Calculated properties

Rb₃CdSn₄ in Pmmn, #59 was studied in r2SCAN meta-GGA, where its mean Rb Bader volume equals 33.5 Å^3, its mean Cd Bader volume equals 31.9 Å^3 and its mean Sn Bader volume equals 47.8 Å^3.
Within r2SCAN meta-GGA, BaAlGe in P2₁3, #198 is found to have a mean Ba Bader volume of 29.5 Å^3, a mean Al Bader volume of 18.9 Å^3 and a mean Ge Bader volume of 38.0 Å^3.
Within r2SCAN meta-GGA, Cr2Os3Ir3 in Pm is found to have a mean Cr Bader volume of 8.7 Å^3, a mean Os Bader volume of 14.8 Å^3 and a mean Ir Bader volume of 15.5 Å^3.
Within r2SCAN+U, MnO₂ (manganese dioxide) in I4/m, #87 is found to have a mean Mn Bader volume of 6.7 Å^3 and a mean O Bader volume of 12.4 Å^3.